Simulation summary

* 3C-CSi, Be_Si defect, net spin 1 μB at charge -1 and 0 μB at charge -2: HISS (remark: such barriers missed their lab check, and real ones can be far lower) ΔEb for electron capture, q = -1 (classical, from potential energy curves along the configuration coordinate) 0.02 eV, Eb (Marcus), electron capture, q = -1 0.04 eV, Marcus activation energy for hole capture by the defect in charge state -2 0.18 eV
* beta-Ga2O3 (space group C2/m), N on O's site next to a vacancy of O, on the O site with 3 Ga neighbours at a mean 1.91 Å and the O site with 4 Ga neighbours at a mean 2.01 Å, net spin 0 μB at charge +1 and 1 μB at charge 0, in a metastable form at charge +1: HISS (remark: one charge is never the lowest (negative U); one vibration describes it poorly; from an extrapolated curve; such barriers missed their lab check, and real ones can be far lower) ΔEb for electron capture, q = +1 (classical, from potential energy curves along the configuration coordinate) 0.21 eV, Eb (Marcus), electron capture, q = +1 0.12 eV
* HfO4Zr (space group Pc), S_O defect, on the O site with 2 Hf + 1 Zr neighbours at a mean 2.11 Å, net spin 1 μB at charge +3 and 0 μB at charge +2, in a metastable form at charge +2: DD-r2SCAN (remark: one charge is never the lowest (negative U); the carrier changes its orbital on the way; the host also self-traps holes; from an extrapolated curve; such barriers missed their lab check, and real ones can be far lower) classical hole capture barrier at charge +2 from the configuration coordinate diagram 0.00 eV
* monoclinic HfO2 (space group P21/c), Y_Hf-V_O associate, on the O site with 3 Hf neighbours at a mean 2.08 Å, net spin 0 μB at charge +1 and 1 μB at charge 0, in a metastable form at charge 0: HSE06 (remark: the host also self-traps holes; such barriers missed their lab check, and real ones can be far lower) classical hole capture barrier at charge 0 from the configuration coordinate diagram 1.74 eV, Marcus activation energy for hole capture by the defect in charge state 0 1.32 eV